Simulation summary

Within PBEsol, Ag$_2$Cu$_4$Pd$_3$Sn$_3$ [P3m1] (in the Ag$_2$Cu$_4$Ni$_3$Sn$_3$ lattice) is found to have a N(E) within ~0.4 eV of E$_F$ of 0.291 states/eV per atom.
C$_{12}$H$_{36}$Br$_2$P$_4$Tc [I$\bar{4}$2m] (pressure: 3 GPa) was studied in r²SCAN+rVV10, where its N(E) within ~0.4 eV of E$_F$ equals 0.051 states/eV per atom, its spin polarization ratio near the Fermi energy equals -98.93 % and its maximum site-projected spin moment equals 0.805 Bohr magnetons.
Within SCAN, Mn$_2$Co$_3$Si [P6$_3$/mmc] is found to have a N(E) within ~0.4 eV of E$_F$ of 0.612 states/eV per atom, a spin polarization ratio near the Fermi energy of -40.22 % and a maximum site-projected spin moment of 3.730 Bohr magnetons.
Ba8Cd3Cu3Zn2 [P1] was studied in PBEsol, where its N(E) within ~0.4 eV of E$_F$ equals 0.890 states/eV per atom.
TaNb$_2$MoS$_8$ [Pmm2] (pressure: 0.5 GPa) was studied in MS1, where its N(E) within ~0.4 eV of E$_F$ equals 0.536 states/eV per atom.
YLuCu$_2$Si$_2$ [P$\bar{6}$m2] (in the LuScCu$_2$Si$_2$ lattice) was studied in r2SCAN, where its N(E) within ~0.4 eV of E$_F$ equals 0.320 states/eV per atom.
PbWO3 [Cmmm] was studied in optB88-vdW, where its N(E) within ~0.4 eV of E$_F$ equals 0.415 states/eV per atom.
Within rVV10, ordered NbSnS$_{3.5}$Se$_{0.5}$ [P3m1] (pressure: 1 GPa) is found to have a N(E) within ~0.4 eV of E$_F$ of 0.363 states/eV per atom.
Within OFR2, HfPd [Pmma] is found to have a N(E) within ~0.4 eV of E$_F$ of 0.855 states/eV per atom.
Within PBEsol, LaTeO [Cmce] (+0.5% biaxial strain in the (001) plane) is found to have a N(E) within ~0.4 eV of E$_F$ of 0.224 states/eV per atom, an E(ε) − E(0) of 0.414 meV/atom and a mean in-plane stress (negative in compression) of 0.620 GPa.
Pt$_3$Rh$_2$CuAl$_6$ [Cmmm] was studied in AM05, where its N(E) within ~0.4 eV of E$_F$ equals 0.313 states/eV per atom.
Within PBEsol+SOC, ordered MnRu$_2$Sb$_{0.25}$As$_{0.75}$ [Pm$\bar{3}$m] (uniaxially strained by -1.5% along [001]) is found to have a N(E) within ~0.4 eV of E$_F$ of 0.616 states/eV per atom, a maximum site-projected spin moment of 3.395 Bohr magnetons and a maximum absolute site-resolved orbital moment m$_{orb}$ of 0.041 Bohr magnetons.
Experiment gives YNiO3 (monoclinic perovskite, P21/c) an ordered moment of 0.7 μB (for Ni, Ni4+ site of charge-disproportionated structure). YNiO3 [Pnma] was studied in BEEF-vdW, where its N(E) within ~0.4 eV of E$_F$ equals 0.262 states/eV per atom, its spin polarization ratio near the Fermi energy equals 7.40 % and its maximum site-projected spin moment equals 0.696 Bohr magnetons.
Co$_4$CO [Fdd2] (in the Co$_4$CN lattice) was studied in PBEsol, where its N(E) within ~0.4 eV of E$_F$ equals 1.194 states/eV per atom, its spin polarization ratio near the Fermi energy equals -9.53 % and its maximum site-projected spin moment equals 0.479 Bohr magnetons.
Ag$_2$NiGeSe$_4$ [I$\bar{4}$] ((110)-layered antiferromagnetic order) was studied in LDA, where its N(E) within ~0.4 eV of E$_F$ equals 0.622 states/eV per atom and its maximum site-projected spin moment equals 0.000 Bohr magnetons.
WV3O8 [Cmmm] (-2% biaxial strain in the (001) plane) was studied in PBEsol, where its N(E) within ~0.4 eV of E$_F$ equals 0.495 states/eV per atom, its spin polarization ratio near the Fermi energy equals 62.14 %, its maximum site-projected spin moment equals 1.500 Bohr magnetons, its E(ε) − E(0) equals 10.99 meV/atom and its mean in-plane stress (negative in compression) equals -8.406 GPa.
La$_6$Bi$_3$PSe$_2$ [C2/m] was studied in MS-PBEl, where its N(E) within ~0.4 eV of E$_F$ equals 0.370 states/eV per atom.
Ba$_2$FeCu$_3$Ga$_{10}$ [Cm] (pressure: 10 GPa) was studied in LDA, where its N(E) within ~0.4 eV of E$_F$ equals 0.360 states/eV per atom.
Within HSE06, La4Y2Si3Se3 [C2/m] is found to have a N(E) within ~0.4 eV of E$_F$ of 0.236 states/eV per atom.
Within HSE06, ordered Sn$_{1.25}$Si$_{0.75}$Pb [P3m1] (+3% biaxial strain parallel to (11$\bar{2}$0), zero out-of-plane strain) is found to have a N(E) within ~0.4 eV of E$_F$ of 0.163 states/eV per atom.
Within optPBE-vdW, Ge$_3$Bi$_2$Te$_6$ [R3m] is found to have a N(E) within ~0.4 eV of E$_F$ of 0.250 states/eV per atom.
Pd$_5$AuCu$_8$ [Amm2] was studied in r2SCAN, where its N(E) within ~0.4 eV of E$_F$ equals 0.378 states/eV per atom.
Within r2SCAN, Sn5Se7 [P-3m1] (on the lattice of Sn5Te7) is found to have a N(E) within ~0.4 eV of E$_F$ of 0.388 states/eV per atom.
Within optB88-vdW, HfZrTiN$_3$ [P2$_1$/m] is found to have a N(E) within ~0.4 eV of E$_F$ of 0.356 states/eV per atom.